{"compound": "2H-AlN", "system": "Re_{Al} center, neutral, 1e20 defects/cm³", "method": "r²SCAN + T-matrix and Boltzmann transport", "remark": "this method missed its lab check", "300 K lattice thermal conductivity k⊥c [W/(m K)]": 98.2, "κL ∥ c at 300 K [W/(m K)]": 104}
{"compound": "pre-reaction complex of the gas-phase protolysis In(CH₃)₃ + CH₃OH → In(CH₃O)(CH₃)₂ + CH₄", "system": "singlet", "method": "ωB97M-V//ωB97X-D3(BJ)", "remark": "not checked against measurements", "relative enthalpy at 298 K (vs. separated reactants) [kJ mol⁻¹]": -46.9}
{"compound": "gas-phase silylation Cu(P(CH3)3)Cp + SiH4 → Cu(P(CH3)3)(SiH3) + CpH", "method": "ωB97X-D3(BJ)", "S(products) − S(reactants) at 298 K and 1 bar [J/(mol K)]": 28.9, "ZPE correction to ΔH_rxn [kJ mol⁻¹]": 6.3}
{"compound": "SiO₂ on the polar planes of SiC (4H polytype, model 3)", "system": "C atom (bonded to 1 O at 1.48 Å and 3 Si at 1.89 to 1.91 Å; 3.2 Å from the defect's centre; 0.8 Å into the 4H-SiC from the interface at the C face (000-1) of 4H-SiC) at a C dangling bond (backed by three Si) with added F (charge 0; at the interface at the C face (000-1) of 4H-SiC) in a stack", "method": "r²SCAN ΔSCF on HSE06 geometries", "remark": "atoms' shifts narrowly missed their lab check; one small model of the interface", "C 1s CLS vs. the mean BE inside defect-free 4H-SiC [eV]": 1.70}
{"compound": "gaseous ZnCl(OH)", "system": "name: chloro(hydroxo)zinc", "method": "binary-encounter-Bethe (BEB) theory on Hartree-Fock orbitals with an ωB97M-V threshold", "remark": "not checked against measurements", "Maxwell-averaged electron ionisation rate coefficient ⟨σv⟩ at Te = 2 eV [m³/s]": 1.3e-16, "Maxwell-averaged electron ionisation rate coefficient ⟨σv⟩ at Te = 3 eV [m³/s]": 1.3e-15, "Maxwell-averaged electron ionisation rate coefficient ⟨σv⟩ at Te = 5 eV [m³/s]": 9e-15, "Maxwell-averaged electron ionisation rate coefficient ⟨σv⟩ at Te = 10 eV [m³/s]": 4.9e-14}
{"compound": "InGaZnO₄ (amorphous)", "system": "O atom (of a hydroxyl; neighbours Ga at 2.02 Å (which has 5 O), In at 2.28 Å (6 O), In at 2.33 Å (5 O); H at 0.983 Å; 0.98 Å from the defect) at interstitial H (charge +1; as a hydroxyl; nearest metals In at 2.5 Å, In at 2.7 Å, In at 2.7 Å, Ga at 2.7 Å and Ga at 2.8 Å)", "method": "r²SCAN", "remark": "such values missed their lab check; a learned potential made the glass", "¹⁷O quadrupole coupling constant (C_Q) [MHz]": -5.03, "EFG asymmetry parameter η": 0.52}
{"compound": "SiH₃(NiPr₂) on β-Si₃N₄(0001) with 6.0 F and 6.0 NH per nm²", "system": "coverage 0.67 per nm², intact", "method": "r²SCAN+rVV10", "remark": "not checked against measurements", "energy of adsorption, negative when adsorption is favorable [eV]": -0.57}
{"compound": "diamond-cubic Ge", "space_group": "Fd3̄m", "system": "Cu_{Ge} center", "observed": "Ge (Fd-3m): defect level above the valence band 0.04 eV (for Cu, acceptor, lowest level), defect level below the conduction band 0.26 eV (for Cu, acceptor)", "method": "r²SCAN with HSE06 band edges + a hydrogenic model with r²SCAN's band mass", "remark": "an unsure finite-size correction; spin-orbit coupling matters here, and is left out; less sure for a partly filled d or f shell; this method missed its lab check", "ε(0/-) − Ev [eV]": 0.01, "Ec − ε(0/-) [eV]": 0.75}
{"compound": "surface reaction CH₃C(CH)(CH₃)NH₂(ads) + O(ads) → CH₃C(C)(CH₃)NH₂(ads) + OH(ads) on Mo(110)", "method": "RPBE//rev-vdW-DF2", "remark": "not checked against measurements", "energy of reaction with all species adsorbed separately [eV]": 0.57}
{"compound": "cleavage of the Si–O bond by H₂SO₄ in water for the SiF₃-OSiH₃ cluster model of SiO₂", "system": "3 further explicit waters, etchant at 1 mol/L, its parts already together, associative path", "method": "PBE0-D3(BJ)/SMD//B3LYP-D4", "remark": "this method missed its lab check; in ωB97M-V/SMD it lies below a neighboring minimum, so is no barrier from that side", "Gibbs energy of activation Δ‡G for TS1 measured from the isolated reactants (formation of the Si-O bond, 25 °C) [kJ mol⁻¹]": 45.4, "G_rel of the 2nd TS (H transfer, 25 °C, reference: reactants at infinite separation) [kJ mol⁻¹]": 60.3}
{"compound": "Ruddlesden–Popper (RP) compound Sr₅Ti₄O₁₃", "system": "(001) film at +3% biaxial strain, space group Cmc21, the ideal Ruddlesden-Popper cell's axes a ≤ b", "method": "GGA-PBEsol", "remark": "not checked against measurements", "a [angstrom]": 4.002, "unit cell parameter b [angstrom]": 4.002, "c-axis lattice constant [angstrom]": 35.018, "unit-cell volume per formula unit (V/Z) [Å^3]": 280.47, "avg. ∠M–X–M (X = anion linking MX₆ octahedra) [deg]": 168.9}
{"compound": "isolated HfO₂(010) slab of 8 cation layers cleaved from the bulk polar orthorhombic Pmn21 phase", "system": "indexed on a 3.4 × 5.1 × 3.8 Å cell, bare", "method": "r²SCAN on r²SCAN+rVV10 geometries", "remark": "not checked against measurements", "E(parent bulk) − E(monoclinic P21/c bulk) [meV per cation]": 125.0}
{"compound": "intermediate species in Ga–O bond rupture via F⁻ attack on Ga(OH)₂(H₂O)-OGa(OH)₂(H₂O) (a molecular model of Ga₂O₃) in aqueous medium", "system": "3 further explicit waters, etchant at 1 mol/L, a path on which the metal first binds the new group; at this point: with the bond whole and a new group other than water on the metal", "method": "ωB97M-V/SMD//B3LYP-D4", "Ga–O(leaving group) Wiberg bond index": 0.51, "q_IAO(central Ga) [e]": 1.41, "leaving O atom charge (IAO) [e]": -0.84, "Wiberg bond index of the newly formed Ga–F bond": 0.57}
{"compound": "MoO₂F₂ + AlH(CH₃)₂ → MoH(O)₂F + Al(CH₃)₂F (gas-phase ligand exchange)", "method": "PBE0-D3(BJ)//ωB97X-D3(BJ)", "remark": "not checked against measurements", "relative enthalpy ΔH of the singlet TS in step 2 of 2 at 298 K (separated reactants as zero) [kJ mol⁻¹]": -110.6}
{"compound": "gas-phase reaction BCl2(NHiPr) → BHCl2 + HN=CMe2", "method": "ωB97M-V//PBE0-D3(BJ)", "remark": "not checked against measurements", "one-step enthalpy of the transition state relative to the reactants at 298 K [kJ mol⁻¹]": 218.5, "one-step Gibbs energy of the transition state relative to the reactants at 298 K and 1 bar [kJ mol⁻¹]": 220, "one-step Gibbs energy of the transition state relative to the reactants at 500 K and 1 bar [kJ mol⁻¹]": 220, "one-step Gibbs energy of the transition state relative to the reactants at 700 K and 1 bar [kJ mol⁻¹]": 221}
{"compound": "gas-phase dissociation BH2(OEt) → BH2 + OEt", "method": "B2GP-PLYP-D3(BJ)//ωB97X-D3(BJ)", "remark": "not checked against measurements; a structure keeps a stray imaginary mode", "BDE at 0 K [eV]": 5.95}